formula & symmetry & system & theory & result \\
\hline
ZrTiSi2 & - & film, in (100) orientation,, roughly 8 angstroms thick, using the ordered phase's crystallographic axes, outermost titanium atoms replaced by vanadium & GGA-PBE & electronic DOS in a window of about ±0.2 eV centered on the Fermi energy 0.644 states/eV per atom; near-EF spin polarization 18.80 %; largest atomic spin magnetic moment 1.163 Bohr magnetons \\
In2AlAs3 & I-4m2 & (100) surface, 6.3 Å film & PET-OMAD-S (machine-learned potential) & E_surf 0.62 J m⁻² \\
InBi (indium monobismuthide) & F-43m & (110) surface, 4.8 Å slab & GGA-PBEsol & calculated band-gap energy 0.73 eV \\
Ta2NbSi6 & C222 & - & GGA-PBEsol & cell volume per atom 14.4 Å³ per atom \\